DFT results

crystal, case, theory, N2 release energy [eV per molecule], weight fraction released as N2 in the first step [%]
NaCl-type cerium nitride, species: N2, DFT (r2SCAN), 6.80, 9.1